First-principles data

[r²SCAN on r²SCAN+rVV10 geometries] amorphous InGaZnO4 with 6.9 OH per nm², adsorbed product of the step O-H* + O-GaEt2* → (O)2GaEt* + C2H6 (earlier: GaEt3 binds at O-H and loses Et as C2H6), coverage 0.86 per nm² (remark: one small patch, and a learned potential made the glass; the surface is metastable, as it has a lower form; the product may have lower forms): ΔE_vac (adsorbate-covered minus adsorbate-free surface) = 0.33 eV
[RPBE-D3//r²SCAN+rVV10] SiH2I2 adsorbed at the hydroxylated (111) facet of bixbyite-structured In2O3 bearing 3.4 bridging OH groups per nm², non-dissociative adsorption, θ = 0.56 nm⁻² (remark: not checked against measurements; at best metastable, as a reacted form is lower in r2SCAN+rVV10): adsorption energy E_ads (negative = exothermic) = -0.98 eV
[DFT (PBEsol)] charge-compensated Gd-doped tetragonal Hf0.75Zr0.25O2 (P42/nmc) with Gd on 12.5% of cation sites and vacancies on 3.12% of O sites, no applied stress, one SQS realization with cell contents Hf21Zr7Gd4O62 (remark: the same calculation in r2SCAN+rVV10 missed its lab check; the cell is held, and may deform if free; linear only in small fields; nearer to cubic than to tetragonal): εr^S (static, mean) = 35.1, lowest principal static dielectric constant at constant strain = 31.8, ε2^S (static, ε1^S ≤ ε2^S ≤ ε3^S, principal values) = 33.5, largest principal static relative permittivity ε^S = 40.1
[ωB97M-V//r²SCAN+rVV10] α-AlF3(01-12) at its sixfold site, reaction Al* + 3 F* + Zn(C2H5)2(g) → Al vacancy + AlF2(C2H5)(g) + ZnF(C2H5)(g) at a top Al atom (originally bonded to 6 F), 1.92 nm² cell (remark: r2SCAN+rVV10 missed its lab check on which materials etch): overall reaction energy per atom removed = 6.06 eV
[PBEsol ΔSCF on r²SCAN geometries] zinc-blende GaP (F-43m), (O_P–O_P) defect complex, charge +2, atom: O with 3 Ga at 1.98 to 2.03 Å, part of the defect (remark: such values missed their lab check; one k-point can split like atoms by about 0.3 eV): O 1s core-level binding energy shift relative to substitutional O on the P site in charge state +1 = 0.25 eV
[LAK on r²SCAN geometries] amorphous gallium zinc oxide with an atomic Ga:Zn ratio of 1:5, Zn atom (bonded to 4 O; 3.56 Å from the defect) at an O vacancy holding one H (charge -1; as H on metal; the missing O was bonded to 1 Ga and 3 Zn; nearest metals Ga at 1.6 Å, Zn at 1.7 Å, Zn at 2.1 Å, Zn at 2.2 Å and Zn at 3.0 Å) (remark: such values missed their lab check; a learned potential made the glass; it may ionize in a larger cell; metals trap two of the electrons, and in HSE06 such forms are almost never as stable as charge +1): ⁶⁷Zn NMR quadrupolar coupling parameter C_Q = 34.2 MHz
[DD-PBE0 on HSE06 geometries] wurtzite GaN (P6_3mc), (Be_Ga–Zn_Ga) defect complex, charge -1, spin 1/2, about C1 symmetry, nucleus: Ga with 4 N at 1.95 to 1.97 Å, 4.59 Å from the atom with the most spin (remark: the sign means little, as η is near 1): nuclear quadrupole coupling constant (NQCC) of gallium-69 = 5.96 MHz
[harmonic transition-state theory on r²SCAN+rVV10//rev-vdW-DF2] Co(CH2CHCH2)(CO)3_ad → Co(CH2CHCH2)(CO)2_ad + CO_ad on I-precovered CoSi2(111) (Si-term., 6.1 I_ad/nm²), slab area 1.49 × 10⁻¹⁴ cm² per cell (remark: the same calculation in rev-vdW-DF2 missed its lab check on clean surfaces' barriers; the barrier may be far too high, as the path may not begin at the reactant's lowest pose; the layer rearranges into a higher form than its reference, and a lower one may exist; the search may have missed a lower arrangement of the layer; no saddle was found on the path; may be too fast, as any rise to the separated fragments isn't counted): decadic logarithm of the forward rate coefficient in s⁻¹ at 200 °C = 9.3, decadic logarithm of the forward rate coefficient in s⁻¹ at 300 °C = 9.9, decadic logarithm of the forward rate coefficient in s⁻¹ at 400 °C = 10.4, log10(sr) at 300 °C, with sr the reactive sticking coefficient without blocking by the layer = -3.2
[DFT (r2SCAN)] near-interface V_Si in the HfO2/SiO2/Si(110) gate stack, 2.7 Å into the Si from interface 4, the lower (110) face of Si against SiO2, at a site bonded to 4 Si (remark: one site in one model; shallow levels aren't counted; a nearby site is lower; a lower state of another sort isn't counted): stable charge state q for EF = EV (Si) = 1 e, stable charge q with the Fermi energy at the bottom of the Si conduction band = -1 e
[DD-PBE0 on HSE06 geometries] quartz (SiO2) (P3_221), (N_O–Zr_Si) defect complex, charge +2, spin 1/2, about C1 symmetry, nucleus: Si with 4 O at 1.58 to 1.74 Å, 2.74 Å from the atom with the most spin (remark: the isotropic part lacks core polarization): isotropic ²⁹Si hyperfine parameter A_iso = 6.07 MHz, silicon-29 dipolar hyperfine coupling constant (A∥ − A_iso)/2 = -1.11 MHz
[DFT (r2SCAN)] silver interstitial in amorphous Zr2Al2O7, net charge +1, mean of the cells (remark: not checked against measurements; a learned potential made the glass): migration barrier over 10 Å from the lowest-energy site = 2.37 eV
[CCSD(T)//ωB97X-D3(BJ)] protolytic elimination of CH4 from Nb(CH3)3Cl2 + HCOOH to form Nb(HCOO)(CH3)2Cl2 in the gas phase (remark: the same calculation in ωB97M-V missed its lab check on transition metals' reaction enthalpies): reaction enthalpy ΔHr (298 K) = -144.4 kJ/mol